Computed values

formula, space group, case, theory, remark, result
rhombohedral O12Pb2W2Y2Zn, R-3, "under biaxial strain of +1% in the (0001) plane, other dimensions fixed", DFT (PBEsol), -, me* 1.73 mₑ
rhombohedral MoO8PbTl2W, R3m, -, PET-OMAD-S (machine-learned potential), -, lowest optical phonon frequency at Γ (imaginary shown as negative) -52.18 cm-1
rhombohedral CN4Nb5, R-3m, at p = 15 GPa, r2SCAN meta-GGA, -, a-axis length 3.091 Å; lattice parameter c 37.72 Å; D_calc 8.501 g/cc; mean nearest-neighbour distance 2.168 Å; minimum first-shell distance around Nb 2.153 Å; longest Nb–X distance (X = first-shell neighbor) 2.237 Å
HfTiGe, P4/nmm, "+3% biaxial strain in the (110) plane, other dimensions held", r2SCAN meta-GGA, -, mean nearest-neighbour distance 2.741 Å; minimum first-shell distance around Hf 2.781 Å; longest Hf–X distance (X = first-shell neighbor) 2.872 Å
monoclinic CoNi8Pt2, C2/m, (010)-plane biaxial strain: -1%, HSE06 hybrid DFT, -, electronic density of states near the Fermi level (within about 0.4 eV) 0.314 states/eV per atom; spin polarization near the Fermi level -30.84 %; largest local spin magnetic moment μ_spin 2.149 Bohr magnetons
PbSnZnS3, I4mm, -, SevenNet-0 (machine-learned potential), -, lowest optical phonon frequency at Γ (imaginary shown as negative) -138.3 cm-1
TaNi7, Fm-3m, "+3% uniaxial strain along [110], other dimensions held", r2SCAN meta-GGA, -, computed energy band gap 0.0 eV
In3GaAl3P7, R3m, -, HSE06 hybrid DFT, -, cell volume per atom 23 A^3/atom
orthorhombic Ru10TaTi, Pmmm, -, SevenNet-0 (machine-learned potential), without LO-TO splitting, ω_max(Γ) 223 cm-1
BeZnSeTe, R3m, -, evGW0@r²SCAN, -, computed direct band gap 3.011 eV
tetragonal Al5CoTa, P4/mmm, -, PET-OMat-S (machine-learned potential), -, lowest optical phonon frequency at Γ (imaginary shown as negative) 137.3 cm-1
tetragonal In2Nb5Sn, I4/mmm, -, optB88-vdW, -, electronic density of states near the Fermi level (within about 0.2 eV) 0.541 states/eV per atom
triclinic AsB4Ga2In2P7, P1, "P1 chemical order, 17% hetero-pairs", DFT (PBEsol), doubtful: a label or description may not fit the structure that was computed, heat of formation -0.1 eV/atom
Rh2CoGe, I4/mmm, on the lattice of Rh2CoPb, AM05, -, net spin moment 0.6 Bohr magnetons per atom
tetragonal AuCoTi4, P4/mmm, -, MACE-MPA-0 (machine-learned potential), -, bulk modulus 151 GPa
cubic AgH6MnNa, F-43m, -, HSE06 hybrid DFT, -, largest local spin magnetic moment μ_spin 3.149 Bohr magnetons